DFT results

We ran DD-RSH-CAM on a W_i center in diamond-cubic germanium (space group Fd-3m, cubic) (remark: a lower state may be missing; a charge may not be stable; a further charge may be stable; this method missed its lab check) and found that its q_max (stable charge states) is 1 e. We ran DFT-PBEsol on the vacancy-mediated Si self-diffusion jump in zirconium monosilicide (space group Cmcm, orthorhombic) (d = 3.76 Å, Δ(x, y, z) = (0, 0, -1) in fractional coordinates) (remark: not checked against measurements) and found that its saddle-point energy relative to the initial state is 4.77 eV.